Simulation summary

| compound | symmetry | system | functional | ΔE_f [eV atom⁻¹] |
|---|---|---|---|---|
| cubic Pb₂Ir | Fm3̄m, no. 225 | - | PET-OMAD-S (machine-learned potential) | 0.19 |
| hexagonal LuY | P6̄m2, no. 187 | superlattice with a 3 + 3 repeat | PBEsol | 0.01 |